{"compound": "gas-phase reaction WCl(OH)5 → WCl(OH)4 + OH", "method": "a collision-limit estimate on ωB97M(2)//PBE0-D3(BJ)", "remark": "not checked against measurements", "log10(k∞,max/s⁻¹) at 200 °C": -16.3, "log10(k∞,max/s⁻¹) at 300 °C": -10.3, "log10(k∞,max/s⁻¹) at 400 °C": -6.1}
{"compound": "W_6 on clean Ti-terminated TiN(111)", "system": "lowest-lying isomer found, unreacted with the support", "method": "RPBE", "remark": "the same calculation in r2SCAN+rVV10 missed its lab check; a larger cell may hold a lower, longer shape; the program warned about an electronic state; the slab's magnetism may be an artefact", "energy gain per atom on clustering of isolated adatoms (positive if clustering is favorable) [eV]": 1.30, "energy to remove one atom from the cluster as an isolated adatom [eV]": 1.76}